Calculated properties

| Formula | Symmetry | Case | Functional | Work function [eV] |
|---|---|---|---|---|
| MnNi2 | I41/amd | (101) surface, 10.4 Å film | DFT-r2SCAN | 4.2 |
| In3Ga4Ge2 | P-62m | (10-10) face, film 18.8 angstroms in thickness | DFT-r2SCAN | 4.1 |
| CsCo2S2 | I4/mmm | (100) surface, 3.7 Å film | vdW-DF-cx+SOC | 4.2 |
| Pt4Pd5Zn4 | - | (110) film, about 14 Å thick (on the ordered crystal's own axes), with Ir for the outermost Pt | DFT-PBEsol | 5.0 |
| InCuGa2O4 | P-6m2 | (11-20) face, film 7.5 angstroms in thickness | MS2 | 4.3 |
| YRuSn2 | - | (001) slab, ca. 11 Å thick, in the ordered crystal's own setting, outermost Sn sites occupied by Pb | TM | 3.8 |
| Ti2CF2 | - | sheet | DFT (LDA) | 5.0 |
| ScS | P6_3/mmc | (11-20) face, film 9.0 angstroms in thickness | DFT (LDA) | 3.2 |
| IrAl3 | P42/mnm | (100) surface, 16.3 Å film | DFT (LDA) | 4.7 |
| Ti2MoGe6 | C222 | (001) face, film 13.4 angstroms in thickness | HSE12 | 4.0 |
| HfTiMoCu | P4mm | (110) face, film 6.9 angstroms in thickness | DFT-r2SCAN | 4.3 |
| MgRh2Si | Fm-3m | (110) face, film 8.4 angstroms in thickness | DFT-PBEsol | 4.4 |